Calculated properties

- Sc2S (P63mc): MACE-MPA-0 (machine-learned potential) ΔHf -1.2 eV/atom
- NbLaO4 (I41/a): WC (remark: doubtful: it includes the strain energy of another functional's geometry) ΔHf -3.3 eV/atom
- Al3GaPSb3 (R3m): r2SCAN+SOC ΔHf -0.3 eV/atom
- HfRb2Cl4Br2 (I4/m): DFT (PBEsol) ΔHf -2.0 eV/atom